DFT results

compound  case  method  remark  result
pseudomorphic Fe film on Os(0001)  -  GGA-PBEsol  the same calculation in r2SCAN+rVV10 missed its lab check on wetting  formation energy per atom of monolayer 1 relative to the unstrained bulk metal (negative = wetting) 0.12 eV; layer-resolved formation energy per atom, ML 2, relative to unstrained bulk metal 0.08 eV; layer-resolved formation energy per atom, ML 3, relative to unstrained bulk metal 0.28 eV; surface energy change Δγ at 1 ML, with the film metal referenced to its bulk 0.29 J/m²; monolayer binding energy per adatom, relative to atoms in vacuum, for the first ML (> 0 if bound) 5.54 eV; burial energy per atom of the first monolayer, below the substrate's top layer 0.17 eV
amorphous SiO₂ with an orthorhombic Hf₀.₅Zr₀.₅O₂(100) overlayer  O atom (bonded to 1 Si at 1.65 Å, 1 Hf at 2.22 Å and 1 Zr at 2.30 Å; 3.8 Å from the defect's centre; at the interface) at an O vacancy (charge +2; 0.4 Å into the orthorhombic Hf0.5Zr0.5O2 from the interface) in a stack  r²SCAN ΔSCF on HSE06 geometries  atoms' shifts narrowly missed their lab check; one small model of the interface; the alloy is an ordered stand-in; atoms move off their sites  core-level O 1s binding-energy shift (relative to the mean line inside the orthorhombic Hf0.5Zr0.5O2 without the defect) 0.79 eV